Q: What does a mean-field microkinetic model on r2SCAN+rVV10//rev-vdW-DF2 (worse than guessing on published processes) give for thermal ALD of Al3Sc on Al/Sc-terminated Al3Sc(111) from Sc(acac)3, then Al(CH3)2Cl, then H2 (doses: 10 Pa for 2 s then 100 Pa for 10 s then 100 Pa for 10 s, with 5 s purges, acac: acetylacetonate) (remark: this model missed its lab check; the model has no sink for the precursor's carbon, so any that stays limits growth; saturation is unsure, as dense layers rebuild the surface; no growth of Al3Sc, with solid Sc2O3 favoured; that may be false, as this functional puts deposition too far uphill)?
A: The net growth per cycle (GPC) of Al at 100 °C is 0.00 atoms/nm² and the net growth per cycle (GPC) of Sc at 100 °C is 0.00 atoms/nm².

Task: estimate the a mean-field microkinetic model on r2SCAN+rVV10//rev-vdW-DF2 (worse than guessing on published processes) result for thermal ALD of Al3Ti on Al-terminated Al3Ti(110) from Ti(CH3)2Cp2, then Al(N(CH3)2)3, then H2 (doses: 10 Pa for 2 s then 100 Pa for 10 s then 100 Pa for 10 s, with 5 s purges) (remark: this model missed its lab check; the model has no sink for the precursor's carbon, so any that stays limits growth; saturation is unsure, as dense layers rebuild the surface; no growth of Al3Ti, with solid TiC favoured; that may be false, as this functional puts deposition too far uphill).
Answer: net growth per cycle (GPC) of Al at 100 °C 0.00 atoms/nm² and net growth per cycle (GPC) of Ti at 100 °C 0.00 atoms/nm²

Task: estimate the a mean-field microkinetic model on RPBE//rev-vdW-DF2 (worse than guessing on published processes) result for thermal ALD of RhAl with Rh(acac)(CO)₂ as the rhodium precursor, followed by AlI₃ and finally H₂, on the Al/Rh termination of RhAl(110) (doses: 10 Pa for 2 s then 100 Pa for 10 s then 100 Pa for 10 s, with 5 s purges, acac: acetylacetonate) (remark: this model missed its lab check; the model has no sink for the precursor's carbon, so any that stays limits growth; saturation is unsure, as dense layers rebuild the surface; self-limited growth, with solid Al2O3 favoured).
Answer: net growth per cycle (GPC) of Al at 400 °C 0.58 atoms/nm² and net growth per cycle (GPC) of Rh at 400 °C 0.58 atoms/nm²

Task: estimate the a mean-field microkinetic model on rev-vdW-DF2 (worse than guessing on published processes) result for NiAl thermal ALD on Al/Ni-terminated NiAl(110) using sequential pulses of Ni(acac)2, AlI₃ and H₂ (doses: 10 Pa for 2 s then 100 Pa for 10 s then 100 Pa for 10 s, with 5 s purges, acac: acetylacetonate) (remark: this model missed its lab check; the model has no sink for the precursor's carbon, so any that stays limits growth; saturation is unsure, as dense layers rebuild the surface; no growth of NiAl, with solid Al2O3 favoured; that may be false, as this functional puts deposition too far uphill).
Answer: net growth per cycle (GPC) of Al at 400 °C 0.019 atoms/nm² and net growth per cycle (GPC) of Ni at 400 °C 0.021 atoms/nm²

Task: estimate the a mean-field microkinetic model on rev-vdW-DF2 (worse than guessing on published processes) result for thermal Al₃Ta ALD with the precursor TaI₅ pulsed before the co-reactant AlH₃(N(CH₃)₃) on aluminum-terminated Al₃Ta(110) (doses: 10 Pa for 2 s then 100 Pa for 10 s, with 5 s purges) (remark: this model missed its lab check; growth from the precursor alone may be false; some by-products' volatility is assumed; whether it grows is reversed if a metal atom can join or leave the film with one halogen; saturation is unsure, as dense layers rebuild the surface; by-products leave only because the model's crowding weakens their binding; the cycles deposit an excess of the co-reactant's metal, off the film's composition; the amount may depend on the film's assumed reach; the co-reactant alone keeps depositing its own metal).
Answer: net growth per cycle (GPC) of Al at 300 °C 66000 atoms/nm², net growth per cycle (GPC) of Ta at 300 °C 2.4 atoms/nm², net growth per cycle (GPC) of Al at 400 °C 1.2e+06 atoms/nm² and net growth per cycle (GPC) of Ta at 400 °C 10 atoms/nm²

Q: What does a mean-field microkinetic model on rev-vdW-DF2 (worse than guessing on published processes) give for thermal ALD of CoAl on Al/Co-terminated CoAl(110) from Co(iPr-dad)2, then Al(N(CH3)2)3, then H2 (doses: 10 Pa for 2 s then 100 Pa for 10 s then 100 Pa for 10 s, with 5 s purges, iPr-dad: 1,4-diisopropyl-1,4-diazabutadiene) (remark: this model missed its lab check; the model has no sink for the precursor's carbon, so any that stays limits growth; self-limited growth, off the film's composition)?
A: The net growth per cycle (GPC) of Al at 400 °C is 3.9 atoms/nm² and the net growth per cycle (GPC) of Co at 400 °C is 0.89 atoms/nm².

Task: estimate the a mean-field microkinetic model on optB88-vdW//rev-vdW-DF2 (worse than guessing on published processes) result for thermal ALD of RuAl on Al-terminated RuAl(100) from Ru(tmm)(CO)3, then AlH3(N(CH3)3) (doses: 10 Pa for 2 s then 100 Pa for 10 s, with 5 s purges, tmm: trimethylenemethane) (remark: this model missed its lab check; growth from the precursor alone may be false; the model has no sink for the precursor's carbon, so any that stays limits growth; some by-products' volatility is assumed; the cycles deposit an excess of the co-reactant's metal, with solid Al2O3 favoured; the co-reactant alone keeps depositing its own metal).
Answer: net growth per cycle (GPC) of Al at 200 °C 6.5 atoms/nm², net growth per cycle (GPC) of Ru at 200 °C 0.00 atoms/nm², net growth per cycle (GPC) of Al at 300 °C 1300 atoms/nm² and net growth per cycle (GPC) of Ru at 300 °C 0.00 atoms/nm²

Q: What does a mean-field microkinetic model on rev-vdW-DF2 (worse than guessing on published processes) give for thermal ALD of TiAl on Al-terminated γ-TiAl(110) from Ti(N(CH3)2)3Cp, then Al(CH3)3 (doses: 10 Pa for 2 s then 100 Pa for 10 s, with 5 s purges) (remark: this model missed its lab check; the model has no sink for the precursor's carbon, so any that stays limits growth; no growth of TiAl, with solid TiC favoured; that may be false, as this functional puts deposition too far uphill; not yet steady)?
A: The net growth per cycle (GPC) of Al at 100 °C is 0.00 atoms/nm², the net growth per cycle (GPC) of Ti at 100 °C is 0.00 atoms/nm², the net growth per cycle (GPC) of Al at 200 °C is 0.037 atoms/nm², the net growth per cycle (GPC) of Ti at 200 °C is 0.00 atoms/nm², the net growth per cycle (GPC) of Al at 300 °C is 0.00 atoms/nm² and the net growth per cycle (GPC) of Ti at 300 °C is 0.00 atoms/nm².

Q: What does a mean-field microkinetic model on rev-vdW-DF2 (worse than guessing on published processes) give for thermal ALD of CuAl2 on Al-terminated θ-CuAl2(001) from Cu(P(CH3)3)Cp, then Al(CH3CH(CH2)CH3)3 (doses: 10 Pa for 2 s then 100 Pa for 10 s, with 5 s purges) (remark: this model missed its lab check; the precursor already loosens a ligand as it lands; the model has no sink for the precursor's carbon, so any that stays limits growth; saturation is unsure, as dense layers rebuild the surface; the cycles deposit an excess of the co-reactant's metal, off the film's composition; the amount may depend on the film's assumed reach; the co-reactant alone keeps depositing its own metal)?
A: The net growth per cycle (GPC) of Al at 100 °C is 3500 atoms/nm² and the net growth per cycle (GPC) of Cu at 100 °C is 21 atoms/nm².

Q: What does a mean-field microkinetic model on optB88-vdW//rev-vdW-DF2 (worse than guessing on published processes) give for thermal ALD of IrAl on Al/Ir-terminated IrAl(110) from IrCp(CO)2, then Al(CH3)3 (doses: 10 Pa for 2 s then 100 Pa for 10 s, with 5 s purges) (remark: this model missed its lab check; the model has no sink for the precursor's carbon, so any that stays limits growth; no growth of IrAl, with solid C favoured; that may be false, as this functional puts deposition too far uphill; not yet steady)?
A: The net growth per cycle (GPC) of Al at 400 °C is 0.037 atoms/nm² and the net growth per cycle (GPC) of Ir at 400 °C is 0.00 atoms/nm².